amorphous Si2N2O with NH2, OH and NH at 1.7, 3.4 and 3.4 per nm² respectively, recoil ejection of NH from the surface, kick along the outward normal to the group NH as a whole, which has 2 N-Si bonds to the surface and whose N lies 1.94 Å below the highest atom, 1.18 nm² cell at 0 K, one trajectory after a recoil of 10.66 eV / r2SCAN molecular dynamics (remark: a learned potential made the glass) / restoring force on the NH group at t = 4.76 fs 7.44 eV/Å / restoring force on the NH group at t = 10.3 fs 7.64 eV/Å / restoring force on the NH group at t = 18.48 fs 3.72 eV/Å / restoring force on the NH group at t = 30.84 fs -0.45 eV/Å / restoring force on the NH group at t = 44.21 fs 0.46 eV/Å / restoring force on the NH group at t = 58.4 fs -0.01 eV/Å